First-principles data

We ran DD-PBE0 on HSE06 geometries on magnesium on the silicon site in 3C-carborundum (3C polytype, charge -1, spin 1/2, about C3v symmetry, nucleus: C with 3 Si at 1.82 to 1.83 Å and 1 Mg at 2.06 Å, 3.44 Å from the atom with the most spin, mean of 3 alike) and found that its isotropic ¹³C hyperfine coupling constant is 4.09 MHz, its b(¹³C) (where A∥ = a + 2b) is 4.41 MHz and its spin density integrated over the atom's Voronoi cell is 0.040 electrons.
When substitutional gold in cubic diamond (carbon) (charge -2, spin 1/2, about Cs symmetry, nucleus: C with 3 C at 1.47 to 1.50 Å and 1 Au at 1.91 Å, 3.07 Å from the atom with the most spin, mean of 2 alike) is calculated with HSE, the isotropic ¹³C hyperfine coupling constant is 4.06 MHz, the b(¹³C) (where A∥ = a + 2b) is 6.95 MHz, the spin density integrated over the atom's Voronoi cell is 0.054 electrons, the s contribution to the site's PAW-sphere spin magnetisation is 0.002 electrons and the integrated p spin density inside the atomic PAW sphere is 0.034 electrons.
When C on O's site next to Mg on Hf's site in HfO2 (Pca21) (charge +1, spin 1/2, on the O site with 3 Hf at a mean 2.10 Å, about C1 symmetry, nucleus: C with 2 O at 1.39 to 1.41 Å, 1 Mg at 2.22 Å and 1 Hf at 2.26 Å, part of the defect and with the most spin) is calculated with PBEsol on HSE06 geometries (remark: the electron may be partly the host's own), the isotropic ¹³C hyperfine coupling constant is 45.9 MHz, the b(¹³C) (where A∥ = a + 2b) is 53.6 MHz and the spin density integrated over the atom's Voronoi cell is 0.506 electrons.
When C on O's site next to Nb on Zr's site in monoclinic ZrO2 (P21/c) (charge -2, spin 1/2, on the O site with 4 Zr at a mean 2.21 Å, about C1 symmetry, nucleus: C with 1 Nb at 2.02 Å and 3 Zr at 2.15 to 2.21 Å, part of the defect, 2.02 Å from the atom with the most spin) is calculated with r2SCAN on HSE06 geometries (remark: in a test radical the isotropic part was over 25% off the all-electron value), the isotropic ¹³C hyperfine coupling constant is -13.1 MHz and the b(¹³C) (where A∥ = a + 2b) is 2.92 MHz.
When C on O's site next to W on Hf's site in HfZrO4 (Pc) (polar orthorhombic phase, Hf and Zr in alternate (001) planes, charge +1, spin 1/2, on the O site with 2 Hf and 1 Zr at a mean 2.11 Å, about C1 symmetry, nucleus: C with 1 W at 1.85 Å, 1 Hf at 2.36 Å and 1 Zr at 2.36 Å, part of the defect and with the most spin) is calculated with DD-PBE0 on HSE06 geometries (remark: this charge is never the stable one), the isotropic ¹³C hyperfine coupling constant is 29.2 MHz, the b(¹³C) (where A∥ = a + 2b) is 43.8 MHz and the spin density integrated over the atom's Voronoi cell is 0.522 electrons.